* FeCu2 [P21/m, No. 11], +4.5% shear strain between [100] and [010]: PBEsol+DMFT (remark: not the ground state) maximum long-time d-shell magnetic moment in the paramagnetic phase 2.219 μ_B, largest instantaneous d-electron local moment 2.537 μ_B
* Ag2CdSnSSe3 [Amm2]: PET-OMAD-S (machine-learned potential) isotropic aggregate VS 1.407 km s⁻¹, ΘD (elastic) 159.1 K
* RbKCdO2 [I4mm, No. 107]: DFT (PBEsol) isotropic aggregate VS 1.810 km s⁻¹, ΘD (elastic) 213.1 K
* CaOF [C2/m, No. 12], +3.6% biaxial strain in the (001) plane, other dimensions held: DFT (r2SCAN) electron effective mass m* 1.21 mₑ